Computed values

With ωB97M-V/SMD//B3LYP-D4, we obtain for the second intermediate in the aqueous cleavage of the Hf-N bond of Hf(NH2)3-NHHf(NH2)3 (a cluster model of a nitrogen-rich nitride of Hf) by HF2⁻ (3 further explicit waters, etchant at 1 mol/L, a path on which the metal first binds the new group; at this point: with the bond whole and a new group other than water on the metal) a Hf–N(leaving group) Wiberg bond index of 0.47, an intrinsic atomic orbital (IAO) charge on the Hf center of 1.67 e and a partial charge on the leaving nitrogen from intrinsic atomic orbital analysis of -0.94 e.
Calculations on the intermediate in the aqueous cleavage of the Hf-N bond of Hf(NH2)3-NHHf(NH2)3 (a cluster model of a nitrogen-rich nitride of Hf) by F⁻ (3 further explicit waters, etchant at 1 mol/L, a path on which the metal first binds the new group; at this point: with the bond whole and a new group other than water on the metal) with ωB97M-V/SMD//B3LYP-D4 yield a Hf–N(leaving group) Wiberg bond index of 0.43, an intrinsic atomic orbital (IAO) charge on the Hf center of 1.53 e and a partial charge on the leaving nitrogen from intrinsic atomic orbital analysis of -0.95 e.